{"formula": "InGaSn5", "sg": "P4/mmm", "xc": "r2SCAN meta-GGA", "ε_2 at 3 eV excluding the intraband (Drude) term": 8.6, "ε_2 at 5 eV excluding the intraband (Drude) term": 1.7}
{"formula": "SrPdPtIn5", "sg": "Imm2", "xc": "r2SCAN meta-GGA", "formation energy per atom [eV/atom]": -0.59}